Q: What does DFT-PBE give for LaCoP (P213)?
A: The formation energy from the elements is -1.01 eV per atom.

Q: What does DFT-PBEsol give for Cs₂PbSnIBr₅ (No. 47)?
A: The formation energy from the elements is -1.34 eV per atom.